DFT results

MFM capacitor at 0 V (ferroelectric: Pca21 Hf0.5Zr0.5O2 (111), both electrodes: Rh (111)), 6 cation planes thick, ordered alloy, fcc Rh strained to fit the film, abrupt single-domain model, polarization counted from cubic fluorite, with 1/2 O added for each outermost cation at its top interface, polarized away from the top interface / RPBE on r2SCAN+rVV10 geometries (remark: not checked against measurements; includes any change in the interface's reconstruction) / energy change from the stoichiometric interface (relative to O2 at 0 K, uncorrected): -1.24 eV per O added